Simulation summary

TlInAl2Po4 (I422, #97) by vdW-DF-cx → Hill shear modulus 16.02 GPa, Young's modulus E in the Hill approximation 40.19 GPa, highest Γ-point phonon frequency of the simulation cell 295.0 cm^-1, Voigt-Reuss-Hill Poisson ratio ν_VRH 0.255, speed of sound (longitudinal, polycrystalline) 2.506 km s⁻¹, transverse sound velocity vt of the polycrystalline aggregate 1.438 km s⁻¹
Zn3S2Se (Cmc2_1, #36) by EV93 → calculated largest gap near EF 2.550 eV, calculated energy gap between occupied and unoccupied states 2.550 eV
Mn2RhAuSb2 (P-4m2, #115) by PBEsol+SOC (remark: doubtful) → N(E) within ~0.4 eV of EF 0.312 states/eV per atom
Mg2MnSe3 (Imm2, #44) by HSE12 (remark: not the ground state) → calculated bandgap energy 3.13 eV
Pd2B (Pnnm), Bi substituting for Pd, 1 in 16 by TM (remark: doubtful: it includes the strain energy of another functional's geometry) → energy of substitution 2.67 eV
BaMg2AuSi (I4mm, #107) by HSEsol → N(E) within ~0.2 eV of EF 0.340 states/eV per atom
Cd4ZnHg3Se4Te4 (Cm, #8) by r2SCAN (remark: doubtful: it includes the strain energy of another functional's geometry) → mixing energy relative to CdZnSeTe and CdHgSeTe in the R3m structure -3.091 meV atom⁻¹
Hf2ZrTi5N8 (R3m), Cr substituting for Ti (site 4 of 5), 20% Cr by optB88-vdW → N(E) within ~0.4 eV of EF 0.371 states/eV per atom, spin polarisation near the Fermi level -6.79 %, total spin moment per cell 1.766 μ_B, maximum site-projected spin moment 1.998 μ_B
Ag2CdSiS3Te (Cm), (010) surface, 3.9 Å film by HSE06 → electron affinity (EA) 3.37 eV
YBiO2I2 (P4mm, #99), sheet, number of layers: 1 by rVV10 → formation energy from the elements -2.07 eV/atom
Ag2HfCl6 (P-31m), sheet, 2 layers by HSE06+D3 → calculated bandgap energy 4.11 eV
Sc6Ru5Sn (Immm, #71), (001)-oriented surface, 6.8 Å thin film by PBEsol → electron work function 4.09 eV
Ag2RhI6 (R-3, #148) by HSE06+D3(BJ) → N(E) within ~0.4 eV of EF 0.713 states/eV per atom
Ti2NbSi6 (C222, #21), neutral Si vacancy (VSi) (14-fold site), cell size N_atoms = 36 by r²SCAN+SOC → N(E) within ~0.4 eV of EF 0.391 states/eV per atom
NaBi3O4Br2 (Amm2, #38), (110)-oriented surface, 5.9 Å thin film by r2SCAN → specific surface energy 0.60 J/m2
TaFeB (P-62m), (10-10) surface, 10.2 Å film by PBEsol+DMFT → calculated bandgap energy 0.00 eV
ScTi5Zn7 (R3m, #160) by PBEsol → total magnetic moment per atom 0.27 μ_B/atom
Ca3PCl3 (Pm-3m) by HSE06 → bulk modulus B 42 GPa
Ce2S3, (001) film, ≈8-Å-thick layer by PBEsol → electron work function 3.66 eV
ScTiO (P4/nmm, #129) by SevenNet-l3i5 (machine-learned potential) (remark: doubtful: it relaxed to a cell whose proportions differ from the given one's by over 8%) → formation energy from the elements -1.88 eV/atom
Mo3S4 (R-3), V substituting for Mo, 1 in 12 by WC → calculated energy gap between occupied and unoccupied states 0.000 eV
Zr3Pd3GeSi2 (Imm2, #44) by r2SCAN → threshold energy for strong absorption (10 per micrometer) 1.688 eV, optical reflectance for 589 nm light 49.95 %, index of refraction n for 589 nm light 5.107, extinction coefficient κ (λ = 589 nm) 1.876, index of refraction n for 193 nm light 1.856, extinction coefficient κ (λ = 193 nm) 2.505
HfCuGa (P-62m) by HSE06 → formation energy from the elements -0.41 eV/atom
Sc2SbO2 (I4/mmm, #139), Bi at the Sb position (BiSb), site fraction 1/5 by LDA → N(E) within ~0.4 eV of EF 0.132 states/eV per atom